Relaxed structures from a DFT study of Si at the coincidence interface of Ir(111) with N-terminated wurtzite AlN(000-1)

They can include metastable forms and reference structures, such as a clean host or a free molecule. Learned potentials proposed many of the starting structures, and made any amorphous part.

A periodic cell (Al36Ir69N36Si), relaxed in r2SCAN with the first 30 atoms held:
142
Lattice="8.1561 4.7089 0 -8.1561 4.7089 0 0 0 23.4527" pbc="T T T"
N -0.908 1.564 20.079
N -3.626 3.134 20.088
N 1.811 3.134 20.088
N -3.626 6.273 20.079
N 1.811 6.273 20.079
N -0.908 7.843 20.088
N -6.345 4.703 20.174
N -0.908 4.703 20.174
N 4.53 4.703 20.174
Al -2.703 1.592 20.73
Al 2.735 1.592 20.73
Al 0.014 3.104 20.73
Al -2.753 4.704 20.73
Al 2.684 4.704 20.73
Al 8.121 4.704 20.73
Al 0.016 6.301 20.73
Al -2.704 7.813 20.73
Al 2.733 7.813 20.73
Ir -2.273 2.333 23.183
Ir 3.165 2.333 23.183
Ir 0.44 2.362 23.183
Ir -6.345 4.703 23.171
Ir -3.609 4.707 23.183
Ir -0.908 4.703 23.171
Ir 1.828 4.707 23.183
Ir 4.53 4.703 23.171
Ir 7.265 4.707 23.183
Ir 0.446 7.042 23.183
Ir -2.278 7.071 23.183
Ir 3.159 7.071 23.183
Ir -0.91 1.564 1.938
Ir 1.822 1.557 1.925
Ir -4.997 3.909 1.923
Ir -2.272 3.932 1.924
Ir 0.439 3.911 1.925
Ir 3.168 3.932 1.925
Ir 5.879 3.912 1.922
Ir -3.628 6.272 1.938
Ir -0.899 6.268 1.922
Ir 1.811 6.273 1.938
Ir 4.542 6.268 1.924
Ir 0.45 8.638 1.923
Ir 0.462 0.786 4.141
Ir -3.626 3.134 4.126
Ir -0.924 3.139 4.147
Ir 1.812 3.134 4.114
Ir 4.519 3.141 4.141
Ir -4.981 5.473 4.147
Ir -2.263 5.501 4.136
Ir 0.452 5.476 4.14
Ir 3.182 5.5 4.147
Ir 5.898 5.479 4.135
Ir -0.908 7.843 4.123
Ir 1.798 7.841 4.136
Ir 0.449 2.344 6.336
Ir 3.179 2.349 6.337
Ir -6.347 4.682 6.329
Ir -0.923 4.717 6.329
Ir 1.808 4.712 6.337
Ir 4.55 4.712 6.329
Ir -2.269 2.35 6.367
Ir -3.624 4.702 6.367
Ir 7.248 4.705 6.355
Ir -2.265 7.058 6.355
Ir 0.453 7.059 6.355
Ir 3.174 7.06 6.367
Ir 1.784 1.536 8.508
Ir 3.209 3.909 8.507
Ir 0.442 3.959 8.507
Ir -0.926 1.564 8.615
Ir -4.963 3.938 8.596
Ir -2.262 3.891 8.597
Ir 5.93 3.947 8.586
Ir -3.614 6.256 8.615
Ir -0.95 6.295 8.587
Ir 1.823 6.293 8.615
Ir 4.504 6.283 8.597
Ir 0.455 8.579 8.587
Si 1.811 3.134 10.359
Ir 0.324 0.53 10.731
Ir 4.811 3.147 10.73
Ir -2.399 5.274 10.738
Ir 0.301 5.726 10.731
Ir 5.771 5.711 10.737
Ir 2.063 7.834 10.737
Ir -0.56 3.114 10.775
Ir 2.978 5.197 10.776
Ir -5.141 5.8 10.776
N 0.011 0.026 12.74
N 5.406 3.13 12.739
N -2.702 4.732 12.727
N 0.02 6.249 12.739
N 5.452 6.246 12.726
N 2.686 7.845 12.726
N -0.029 3.128 12.827
N 2.727 4.732 12.828
N -5.417 6.253 12.828
Al -3.625 3.135 13.184
Al -0.907 7.844 13.185
Al -0.913 1.559 13.318
Al 1.812 3.135 13.306
Al -6.346 4.703 13.293
Al -0.907 4.707 13.293
Al 4.533 4.703 13.292
Al -3.617 6.272 13.318
Al 1.81 6.282 13.318
N -3.626 3.134 15.121
N -0.907 7.843 15.123
N -0.911 1.559 15.207
N 1.812 3.134 15.195
N -6.347 4.699 15.188
N -0.909 4.709 15.188
N 4.536 4.704 15.188
N -3.618 6.273 15.207
N 1.809 6.28 15.207
Al -5.431 3.142 15.748
Al -2.716 4.694 15.748
Al -0.011 6.279 15.748
Al 5.427 6.276 15.748
Al -2.709 7.85 15.748
Al 0 9.401 15.748
Al -0.006 3.14 15.757
Al 2.726 4.706 15.757
Al -5.44 6.266 15.757
N -5.435 3.143 17.643
N -0.004 3.143 17.649
N 5.439 3.143 17.643
N -2.714 4.696 17.643
N 2.727 4.702 17.649
N -5.444 6.266 17.649
N -0.01 6.271 17.643
N 5.427 6.272 17.643
N 0.005 9.406 17.643
Al -0.909 1.563 18.198
Al -3.626 3.134 18.213
Al 1.812 3.134 18.208
Al -6.345 4.702 18.237
Al -0.909 4.704 18.237
Al 4.532 4.704 18.237
Al -3.624 6.273 18.197
Al 1.811 6.275 18.197
Al -0.907 7.843 18.213

A periodic cell (Al36Ir68N36Si), relaxed in r2SCAN with the first 30 atoms held:
141
Lattice="8.1561 4.7089 0 -8.1561 4.7089 0 0 0 23.4527" pbc="T T T"
N -0.908 1.564 20.079
N -3.626 3.134 20.088
N 1.811 3.134 20.088
N -3.626 6.273 20.079
N 1.811 6.273 20.079
N -0.908 7.843 20.088
N -6.345 4.703 20.174
N -0.908 4.703 20.174
N 4.53 4.703 20.174
Al -2.703 1.592 20.73
Al 2.735 1.592 20.73
Al 0.014 3.104 20.73
Al -2.753 4.704 20.73
Al 2.684 4.704 20.73
Al 8.121 4.704 20.73
Al 0.016 6.301 20.73
Al -2.704 7.813 20.73
Al 2.733 7.813 20.73
Ir -2.273 2.333 23.183
Ir 3.165 2.333 23.183
Ir 0.44 2.362 23.183
Ir -6.345 4.703 23.171
Ir -3.609 4.707 23.183
Ir -0.908 4.703 23.171
Ir 1.828 4.707 23.183
Ir 4.53 4.703 23.171
Ir 7.265 4.707 23.183
Ir 0.446 7.042 23.183
Ir -2.278 7.071 23.183
Ir 3.159 7.071 23.183
Ir -0.912 1.563 1.944
Ir 1.816 1.559 1.932
Ir -5.001 3.913 1.931
Ir -2.271 3.93 1.931
Ir 0.439 3.91 1.931
Ir 3.166 3.929 1.931
Ir 5.877 3.909 1.93
Ir -3.628 6.27 1.949
Ir -0.899 6.267 1.93
Ir 1.808 6.273 1.942
Ir 4.535 6.264 1.939
Ir 0.447 8.642 1.934
Ir -3.63 3.134 4.122
Ir 1.81 3.133 4.133
Ir 0.451 5.475 4.149
Ir -0.911 7.85 4.141
Ir 0.461 0.792 4.16
Ir -0.92 3.138 4.159
Ir 4.511 3.142 4.157
Ir -4.985 5.472 4.167
Ir -2.261 5.503 4.153
Ir 3.172 5.493 4.164
Ir 5.889 5.471 4.152
Ir 1.792 7.849 4.159
Ir -2.271 2.349 6.348
Ir 0.449 2.365 6.395
Ir 3.161 2.358 6.37
Ir -6.355 4.704 6.375
Ir -3.632 4.705 6.365
Ir -0.912 4.706 6.357
Ir 1.803 4.704 6.362
Ir 4.525 4.702 6.376
Ir 7.244 4.71 6.379
Ir 0.448 7.05 6.37
Ir -2.272 7.058 6.368
Ir 3.166 7.059 6.36
Ir -2.294 3.886 8.521
Ir -0.925 1.569 8.606
Ir 1.765 1.563 8.609
Ir -4.973 3.935 8.587
Ir 3.16 3.886 8.598
Ir 5.909 3.929 8.601
Ir -3.636 6.261 8.624
Ir -0.951 6.265 8.591
Ir 1.808 6.261 8.625
Ir 4.503 6.275 8.58
Ir 0.441 8.578 8.598
Ir 0.444 3.891 8.711
Ir 0.314 0.553 10.718
Ir 4.78 3.135 10.727
Ir -2.357 5.17 10.718
Ir 3.064 5.281 10.725
Ir -5.102 5.687 10.729
Ir 0.312 5.768 10.73
Ir 5.779 5.757 10.725
Ir 2.074 7.846 10.726
Si -0.552 3.311 10.831
N -0.03 3.139 12.579
N 0.018 0.033 12.725
N -2.683 1.554 12.722
N 5.411 3.132 12.714
N -2.688 4.72 12.737
N 2.741 4.745 12.722
N -5.408 6.247 12.721
N 0.025 6.261 12.743
N 2.69 7.842 12.735
Al 1.832 3.14 13.148
Al -3.624 3.136 13.18
Al -0.902 7.855 13.174
Al -0.898 1.568 13.274
Al -6.339 4.704 13.265
Al -0.898 4.725 13.276
Al 4.544 4.712 13.26
Al -3.61 6.269 13.281
Al 1.82 6.282 13.296
N -3.623 3.135 15.115
N 1.809 3.138 15.085
N -0.904 7.849 15.112
N -0.894 1.581 15.162
N -6.34 4.707 15.163
N -0.893 4.696 15.158
N 4.539 4.707 15.158
N -3.617 6.275 15.175
N 1.818 6.276 15.186
Al -2.72 1.571 15.725
Al 2.715 1.57 15.72
Al -5.428 3.144 15.732
Al 0.016 3.142 15.74
Al -2.712 4.695 15.727
Al 2.726 4.698 15.722
Al -0.003 6.281 15.728
Al -2.709 7.852 15.728
Al 0.006 9.411 15.724
N 2.712 1.566 17.623
N -5.434 3.145 17.631
N 0.006 3.144 17.632
N 5.44 3.144 17.628
N -2.708 4.7 17.627
N 2.727 4.697 17.624
N -0.008 6.272 17.628
N 5.434 6.272 17.625
N 0.007 9.411 17.625
Al -0.905 1.565 18.194
Al -3.623 3.135 18.206
Al 1.817 3.135 18.209
Al -6.343 4.707 18.227
Al -0.905 4.706 18.231
Al 4.533 4.705 18.227
Al -3.623 6.275 18.19
Al 1.814 6.274 18.19
Al -0.905 7.845 18.205

A periodic cell (Al36Ir69N36Si), relaxed in r2SCAN with the first 30 atoms held:
142
Lattice="8.1561 4.7089 0 -8.1561 4.7089 0 0 0 23.4527" pbc="T T T"
N -0.908 1.564 20.079
N -3.626 3.134 20.088
N 1.811 3.134 20.088
N -3.626 6.273 20.079
N 1.811 6.273 20.079
N -0.908 7.843 20.088
N -6.345 4.703 20.174
N -0.908 4.703 20.174
N 4.53 4.703 20.174
Al -2.703 1.592 20.73
Al 2.735 1.592 20.73
Al 0.014 3.104 20.73
Al -2.753 4.704 20.73
Al 2.684 4.704 20.73
Al 8.121 4.704 20.73
Al 0.016 6.301 20.73
Al -2.704 7.813 20.73
Al 2.733 7.813 20.73
Ir -2.273 2.333 23.183
Ir 3.165 2.333 23.183
Ir 0.44 2.362 23.183
Ir -6.345 4.703 23.171
Ir -3.609 4.707 23.183
Ir -0.908 4.703 23.171
Ir 1.828 4.707 23.183
Ir 4.53 4.703 23.171
Ir 7.265 4.707 23.183
Ir 0.446 7.042 23.183
Ir -2.278 7.071 23.183
Ir 3.159 7.071 23.183
Ir -0.899 1.581 1.938
Ir 1.831 1.573 1.926
Ir -4.988 3.924 1.923
Ir -2.261 3.946 1.925
Ir 0.448 3.925 1.927
Ir 3.179 3.946 1.921
Ir 5.888 3.928 1.925
Ir -3.615 6.29 1.933
Ir -0.888 6.278 1.924
Ir 1.818 6.282 1.939
Ir 4.548 6.283 1.923
Ir 0.458 8.654 1.923
Ir 0.477 0.816 4.144
Ir -3.609 3.16 4.127
Ir -0.906 3.173 4.139
Ir 1.827 3.164 4.112
Ir 4.539 3.169 4.139
Ir -4.954 5.506 4.122
Ir 3.193 5.528 4.137
Ir 5.906 5.5 4.142
Ir -0.892 7.867 4.112
Ir 1.817 7.875 4.135
Ir -2.24 5.525 4.153
Ir 0.469 5.511 4.16
Ir -2.26 2.397 6.335
Ir 0.473 2.398 6.336
Ir 3.217 2.404 6.314
Ir -6.311 4.742 6.316
Ir 7.265 4.745 6.345
Ir 0.481 7.092 6.341
Ir -3.609 4.74 6.36
Ir -0.889 4.745 6.376
Ir 1.839 4.736 6.359
Ir 4.554 4.742 6.356
Ir -2.243 7.096 6.361
Ir 3.194 7.092 6.361
Ir -0.892 1.641 8.539
Ir 1.862 1.626 8.46
Ir 0.522 8.653 8.49
Ir -2.234 3.924 8.608
Ir 3.217 3.94 8.573
Ir -4.928 3.987 8.598
Ir 0.497 3.987 8.584
Ir 5.97 3.977 8.609
Ir -3.613 6.311 8.623
Ir -0.913 6.323 8.587
Ir 1.836 6.289 8.609
Ir 4.511 6.347 8.583
Si 0.624 1.104 10.437
Ir -0.621 3.112 10.744
Ir -2.398 5.288 10.741
Ir 3.054 5.3 10.736
Ir -5.145 5.733 10.719
Ir 5.746 5.722 10.737
Ir 2.059 7.839 10.741
Ir 4.836 3.155 10.774
Ir 0.306 5.773 10.771
Ir -0.574 8.552 10.817
N -2.735 4.683 12.72
N 2.708 4.692 12.733
N 5.423 6.202 12.742
N 2.651 7.786 12.745
N -0.061 3.043 12.758
N -0.006 6.143 12.815
N -5.487 6.171 12.75
N -2.82 7.769 12.816
N -0.099 9.266 12.82
Al -3.657 3.09 13.187
Al 1.788 3.088 13.193
Al -0.941 1.469 13.303
Al -6.42 4.623 13.283
Al -0.941 4.611 13.298
Al 4.493 4.657 13.3
Al -3.694 6.197 13.314
Al 1.788 6.214 13.326
Al -0.978 7.697 13.324
N -3.655 3.09 15.122
N 1.788 3.093 15.128
N -0.932 1.503 15.195
N -0.941 4.639 15.192
N -6.39 4.653 15.178
N 4.503 4.662 15.193
N -3.667 6.214 15.205
N 1.786 6.227 15.213
N -0.955 7.756 15.214
Al -0.019 3.082 15.742
Al -5.486 6.226 15.742
Al 5.404 6.234 15.744
Al 2.696 7.808 15.744
Al -2.747 4.647 15.751
Al 2.696 4.653 15.752
Al -0.032 6.202 15.771
Al -2.764 7.795 15.766
Al -0.037 9.343 15.755
N -0.014 3.11 17.639
N -2.73 4.671 17.645
N 2.708 4.671 17.646
N -5.468 6.241 17.64
N 5.413 6.246 17.641
N 2.704 7.827 17.64
N -0.013 9.377 17.648
N -0.022 6.231 17.66
N -2.746 7.822 17.655
Al -0.922 1.537 18.197
Al -3.641 3.11 18.212
Al 1.796 3.108 18.212
Al -6.362 4.678 18.236
Al -0.922 4.671 18.238
Al 4.514 4.681 18.238
Al -3.647 6.245 18.199
Al 1.8 6.248 18.199
Al -0.926 7.812 18.209

A periodic cell (Al36Ir68N36Si), relaxed in r2SCAN with the first 30 atoms held:
141
Lattice="8.1561 4.7089 0 -8.1561 4.7089 0 0 0 23.4527" pbc="T T T"
N -0.908 1.564 20.079
N -3.626 3.134 20.088
N 1.811 3.134 20.088
N -3.626 6.273 20.079
N 1.811 6.273 20.079
N -0.908 7.843 20.088
N -6.345 4.703 20.174
N -0.908 4.703 20.174
N 4.53 4.703 20.174
Al -2.703 1.592 20.73
Al 2.735 1.592 20.73
Al 0.014 3.104 20.73
Al -2.753 4.704 20.73
Al 2.684 4.704 20.73
Al 8.121 4.704 20.73
Al 0.016 6.301 20.73
Al -2.704 7.813 20.73
Al 2.733 7.813 20.73
Ir -2.273 2.333 23.183
Ir 3.165 2.333 23.183
Ir 0.44 2.362 23.183
Ir -6.345 4.703 23.171
Ir -3.609 4.707 23.183
Ir -0.908 4.703 23.171
Ir 1.828 4.707 23.183
Ir 4.53 4.703 23.171
Ir 7.265 4.707 23.183
Ir 0.446 7.042 23.183
Ir -2.278 7.071 23.183
Ir 3.159 7.071 23.183
Ir -0.916 1.565 1.949
Ir 1.821 1.564 1.931
Ir -4.997 3.919 1.94
Ir -2.27 3.934 1.93
Ir 0.44 3.915 1.929
Ir 3.169 3.936 1.935
Ir 5.875 3.914 1.927
Ir -3.626 6.278 1.946
Ir -0.894 6.269 1.938
Ir 1.812 6.277 1.945
Ir 4.538 6.272 1.933
Ir 0.448 8.644 1.929
Ir -3.623 3.136 4.133
Ir 1.812 3.142 4.131
Ir 5.899 5.484 4.145
Ir -0.912 7.855 4.129
Ir 0.468 0.798 4.158
Ir -0.918 3.152 4.16
Ir 4.515 3.152 4.16
Ir -4.984 5.483 4.155
Ir -2.259 5.504 4.161
Ir 0.452 5.481 4.155
Ir 3.181 5.502 4.164
Ir 1.795 7.85 4.159
Ir -2.267 2.353 6.371
Ir 0.451 2.359 6.374
Ir 3.173 2.366 6.368
Ir -6.341 4.708 6.37
Ir -3.629 4.704 6.363
Ir -0.908 4.713 6.378
Ir 1.819 4.715 6.384
Ir 4.516 4.707 6.412
Ir 7.246 4.716 6.358
Ir -2.266 7.066 6.37
Ir 0.441 7.067 6.359
Ir 3.174 7.067 6.369
Ir -0.907 1.578 8.616
Ir 1.784 1.595 8.594
Si 3.126 3.798 8.583
Ir -2.27 3.889 8.596
Ir -4.957 3.958 8.588
Ir 0.529 3.957 8.616
Ir 5.907 3.95 8.595
Ir -3.655 6.322 8.624
Ir -0.945 6.29 8.59
Ir 1.779 6.314 8.601
Ir 4.483 6.266 8.59
Ir 0.449 8.599 8.59
Ir 3.04 5.124 10.586
Ir 0.322 0.55 10.723
Ir -0.652 3.125 10.726
Ir 4.877 3.12 10.749
Ir -2.394 5.265 10.73
Ir -5.107 5.717 10.731
Ir 0.33 5.702 10.714
Ir 5.754 5.693 10.714
Ir 2.068 7.846 10.719
N 0.014 0.012 12.72
N -0.041 3.111 12.723
N -2.71 4.717 12.722
N 2.727 4.695 12.666
N -5.415 6.224 12.726
N 0.023 6.227 12.717
N 5.447 6.224 12.709
N 2.683 7.812 12.703
N -2.739 7.824 12.753
Al -3.628 3.115 13.163
Al 1.811 3.115 13.16
Al -0.895 7.825 13.18
Al -0.915 1.546 13.288
Al -6.343 4.681 13.265
Al -0.909 4.688 13.265
Al 4.514 4.683 13.251
Al 1.824 6.235 13.262
Al -3.625 6.256 13.297
N -3.627 3.12 15.102
N 1.81 3.119 15.103
N -0.902 7.83 15.113
N -0.911 1.549 15.179
N -6.344 4.687 15.161
N -0.908 4.691 15.161
N 4.523 4.691 15.154
N -3.626 6.26 15.185
N 1.816 6.253 15.163
Al 0.004 3.126 15.724
Al -2.718 4.681 15.728
Al 2.717 4.679 15.726
Al -5.448 6.262 15.726
Al -0.004 6.261 15.724
Al 5.423 6.261 15.724
Al -2.713 7.839 15.723
Al 2.724 7.83 15.722
Al 0.002 9.392 15.729
N 0 3.134 17.627
N -2.714 4.689 17.629
N 2.723 4.689 17.628
N -5.447 6.263 17.628
N -0.007 6.263 17.627
N 5.426 6.263 17.627
N -2.718 7.845 17.626
N 2.719 7.841 17.625
N 0.006 9.4 17.63
Al -0.908 1.558 18.189
Al -3.627 3.126 18.205
Al 1.81 3.126 18.205
Al -6.344 4.695 18.226
Al -0.907 4.697 18.226
Al 4.529 4.696 18.226
Al -3.626 6.267 18.188
Al 1.812 6.265 18.19
Al -0.907 7.836 18.204

A periodic cell (Al36Ir69N36Si), relaxed in r2SCAN with the first 30 atoms held:
142
Lattice="8.1561 4.7089 0 -8.1561 4.7089 0 0 0 23.4527" pbc="T T T"
N -0.908 1.564 20.079
N -3.626 3.134 20.088
N 1.811 3.134 20.088
N -3.626 6.273 20.079
N 1.811 6.273 20.079
N -0.908 7.843 20.088
N -6.345 4.703 20.174
N -0.908 4.703 20.174
N 4.53 4.703 20.174
Al -2.703 1.592 20.73
Al 2.735 1.592 20.73
Al 0.014 3.104 20.73
Al -2.753 4.704 20.73
Al 2.684 4.704 20.73
Al 8.121 4.704 20.73
Al 0.016 6.301 20.73
Al -2.704 7.813 20.73
Al 2.733 7.813 20.73
Ir -2.273 2.333 23.183
Ir 3.165 2.333 23.183
Ir 0.44 2.362 23.183
Ir -6.345 4.703 23.171
Ir -3.609 4.707 23.183
Ir -0.908 4.703 23.171
Ir 1.828 4.707 23.183
Ir 4.53 4.703 23.171
Ir 7.265 4.707 23.183
Ir 0.446 7.042 23.183
Ir -2.278 7.071 23.183
Ir 3.159 7.071 23.183
Ir -0.911 1.561 1.939
Ir 1.822 1.557 1.926
Ir -4.997 3.906 1.924
Ir -2.271 3.925 1.926
Ir 0.437 3.908 1.928
Ir 3.169 3.93 1.926
Ir 5.876 3.909 1.926
Ir -3.629 6.271 1.941
Ir -0.897 6.26 1.928
Ir 1.81 6.268 1.937
Ir 4.54 6.265 1.927
Ir 0.452 8.636 1.932
Ir 0.466 0.778 4.144
Ir -3.628 3.131 4.122
Ir 1.802 3.125 4.127
Ir 4.518 3.135 4.147
Ir -4.989 5.471 4.148
Ir -2.264 5.501 4.142
Ir 3.178 5.486 4.15
Ir 5.897 5.476 4.139
Ir -0.908 7.836 4.116
Ir 1.804 7.832 4.145
Ir -0.921 3.136 4.155
Ir 0.448 5.47 4.152
Ir 3.176 2.347 6.348
Ir -3.629 4.691 6.346
Ir 7.244 4.697 6.339
Ir -2.278 2.335 6.371
Ir 0.449 2.335 6.351
Ir -6.337 4.692 6.364
Ir -0.911 4.69 6.366
Ir 1.811 4.702 6.357
Ir 4.529 4.701 6.356
Ir -2.26 7.042 6.359
Ir 3.174 7.049 6.35
Ir 0.454 7.056 6.359
Ir 1.773 1.521 8.547
Ir 5.924 3.9 8.516
Ir -0.92 1.519 8.569
Ir -4.952 3.921 8.578
Ir -2.276 3.872 8.588
Ir 3.233 3.88 8.575
Ir 0.456 3.959 8.552
Ir -3.585 6.26 8.595
Ir -0.925 6.274 8.594
Ir 1.814 6.298 8.602
Ir 0.445 8.594 8.586
Ir 4.551 6.28 8.677
Ir 1.769 3.103 10.606
Ir 0.308 0.588 10.724
Ir -0.821 3.119 10.71
Ir 4.829 3.236 10.713
Ir -2.413 5.281 10.729
Ir 3.068 5.326 10.733
Ir -5.056 5.615 10.727
Ir 0.355 5.643 10.729
Ir 2.064 7.85 10.72
Si 5.621 5.864 10.866
N 5.455 6.261 12.649
N 0 0.052 12.721
N 5.414 3.17 12.728
N -2.706 4.761 12.746
N 0.028 6.256 12.725
N 2.677 7.862 12.74
N -0.052 3.148 12.766
N 2.742 4.769 12.797
N -5.414 6.265 12.76
Al -3.638 3.169 13.179
Al -0.899 7.855 13.168
Al -0.905 1.581 13.305
Al 1.808 3.162 13.274
Al -6.355 4.722 13.277
Al -0.91 4.731 13.284
Al 4.53 4.718 13.301
Al -3.615 6.308 13.293
Al 1.808 6.302 13.311
N -3.625 3.144 15.111
N -0.903 7.855 15.112
N -0.919 1.576 15.189
N 1.809 3.149 15.164
N -6.349 4.72 15.174
N -0.907 4.72 15.18
N 4.54 4.725 15.182
N -3.624 6.294 15.189
N 1.809 6.292 15.203
Al 2.715 1.573 15.747
Al -5.434 3.156 15.738
Al -0.008 3.154 15.749
Al 5.45 3.153 15.74
Al -2.719 4.711 15.733
Al 2.724 4.72 15.75
Al -0.01 6.291 15.742
Al -0.002 9.414 15.738
Al -2.73 1.585 15.753
N 2.711 1.567 17.64
N -0.003 3.149 17.641
N -5.436 3.152 17.635
N 5.439 3.151 17.636
N -8.152 4.706 17.634
N -2.715 4.705 17.632
N 2.727 4.708 17.641
N -0.01 6.279 17.638
N 5.427 6.281 17.642
Al -0.908 1.57 18.199
Al -3.627 3.144 18.213
Al 1.811 3.141 18.21
Al -6.345 4.71 18.235
Al -0.91 4.711 18.235
Al 4.531 4.71 18.238
Al -3.625 6.28 18.196
Al 1.811 6.282 18.196
Al -0.907 7.85 18.212

A periodic cell (Al36Ir68N36Si), relaxed in r2SCAN with the first 30 atoms held:
141
Lattice="8.1561 4.7089 0 -8.1561 4.7089 0 0 0 23.4527" pbc="T T T"
N -0.908 1.564 20.079
N -3.626 3.134 20.088
N 1.811 3.134 20.088
N -3.626 6.273 20.079
N 1.811 6.273 20.079
N -0.908 7.843 20.088
N -6.345 4.703 20.174
N -0.908 4.703 20.174
N 4.53 4.703 20.174
Al -2.703 1.592 20.73
Al 2.735 1.592 20.73
Al 0.014 3.104 20.73
Al -2.753 4.704 20.73
Al 2.684 4.704 20.73
Al 8.121 4.704 20.73
Al 0.016 6.301 20.73
Al -2.704 7.813 20.73
Al 2.733 7.813 20.73
Ir -2.273 2.333 23.183
Ir 3.165 2.333 23.183
Ir 0.44 2.362 23.183
Ir -6.345 4.703 23.171
Ir -3.609 4.707 23.183
Ir -0.908 4.703 23.171
Ir 1.828 4.707 23.183
Ir 4.53 4.703 23.171
Ir 7.265 4.707 23.183
Ir 0.446 7.042 23.183
Ir -2.278 7.071 23.183
Ir 3.159 7.071 23.183
Ir -0.909 1.564 1.941
Ir 1.823 1.556 1.928
Ir -4.998 3.911 1.931
Ir -2.269 3.933 1.928
Ir 0.444 3.909 1.938
Ir 3.168 3.931 1.931
Ir 5.875 3.91 1.928
Ir -3.627 6.273 1.947
Ir -0.897 6.266 1.931
Ir 1.81 6.273 1.942
Ir 4.539 6.271 1.938
Ir 0.445 8.637 1.938
Ir -3.624 3.136 4.133
Ir 1.813 3.13 4.133
Ir -0.911 7.842 4.133
Ir 0.467 0.793 4.156
Ir -0.927 3.141 4.156
Ir 4.515 3.137 4.156
Ir -4.98 5.474 4.156
Ir -2.257 5.501 4.156
Ir 0.453 5.477 4.156
Ir 3.18 5.494 4.157
Ir 5.894 5.469 4.155
Ir 1.801 7.85 4.157
Ir -2.271 2.343 6.36
Ir 3.183 2.337 6.389
Ir 0.45 2.357 6.36
Ir -6.341 4.704 6.373
Ir -3.62 4.72 6.389
Ir -0.908 4.707 6.372
Ir 1.809 4.702 6.36
Ir 4.528 4.701 6.373
Ir 7.258 4.702 6.359
Ir -2.282 7.055 6.389
Ir 0.452 7.062 6.361
Ir 3.176 7.057 6.36
Ir -0.905 1.565 8.62
Ir 1.764 1.573 8.581
Ir 3.206 3.838 8.586
Ir -2.248 3.872 8.582
Ir 0.493 3.947 8.585
Ir -4.93 3.99 8.586
Ir 5.922 3.959 8.581
Ir -0.992 6.285 8.586
Ir 1.813 6.273 8.615
Ir 4.489 6.295 8.584
Ir 0.456 8.58 8.585
Si -3.624 6.275 8.791
Ir 0.299 0.528 10.723
Ir -0.612 3.128 10.723
Ir 4.796 3.153 10.718
Ir -2.384 5.252 10.717
Ir 3.05 5.255 10.71
Ir -5.132 5.708 10.718
Ir 0.312 5.711 10.711
Ir 5.749 5.748 10.724
Ir 2.076 7.855 10.71
N 0.013 0.025 12.729
N -0.034 3.131 12.729
N -2.722 4.731 12.717
N 2.734 4.736 12.714
N 0.019 6.243 12.713
N 5.456 6.246 12.729
N -5.413 6.262 12.718
N -2.742 7.828 12.718
N 2.682 7.841 12.714
Al -3.631 3.134 13.171
Al 1.814 3.139 13.171
Al -0.904 7.839 13.171
Al -0.907 1.565 13.294
Al -6.342 4.713 13.262
Al -0.916 4.702 13.261
Al 4.536 4.697 13.261
Al -3.626 6.274 13.286
Al 1.812 6.274 13.283
N -3.628 3.133 15.109
N 1.811 3.136 15.11
N -0.905 7.842 15.109
N -0.907 1.564 15.184
N -6.342 4.706 15.16
N -0.911 4.705 15.16
N 4.531 4.7 15.16
N -3.626 6.273 15.18
N 1.811 6.273 15.176
Al 2.71 1.569 15.727
Al -5.433 3.14 15.727
Al 0.005 3.142 15.727
Al -2.72 4.695 15.727
Al 2.72 4.696 15.727
Al -0.01 6.275 15.727
Al 5.427 6.274 15.727
Al -2.712 7.847 15.727
Al 0.003 9.404 15.727
N -5.437 3.142 17.629
N 0 3.143 17.629
N 5.438 3.142 17.629
N -2.714 4.697 17.629
N 2.724 4.698 17.629
N -5.447 6.271 17.629
N -0.009 6.27 17.629
N 5.427 6.27 17.629
N 0.006 9.407 17.629
Al -0.908 1.564 18.189
Al -3.627 3.134 18.204
Al 1.811 3.135 18.204
Al -6.345 4.704 18.226
Al -0.908 4.704 18.226
Al 4.53 4.703 18.226
Al -3.626 6.273 18.189
Al 1.811 6.273 18.189
Al -0.907 7.843 18.204
